Crystal; Symmetry; Functional; Result
trigonal ordered Ga₀.₅Al₀.₅Se₀.₅S₀.₅; P3m1; r2SCAN+D3(BJ); "unit cell dimension a 3.667 Å; unit cell dimension c 7.931 Å; mass density 3.735 g/cm^3; mean NN distance 2.383 Å; minimum first-shell coordination distance d_min of Se 2.439 Å; first-shell Se bond distance (max.) 2.439 Å"
cubic TiPtSi; F4̄3m; r2SCAN meta-GGA; "unit cell dimension a 5.870 Å; mass density 8.899 g/cm^3; mean NN distance 2.542 Å; minimum first-shell coordination distance d_min of Si 2.542 Å; first-shell Si bond distance (max.) 2.542 Å"